Computed values

crystal  space group  theory  result
NaCd2SbTe  P-3m1  DFT (r2SCAN)  computed energy gap 0.45 eV
sodium lutetium sulfide  R-3m  derived from a calculation of effective masses (r²SCAN on HSE06's structure, without spin-orbit coupling)  r2SCAN ratio of the larger to the smaller of the average electron and hole effective masses 1.58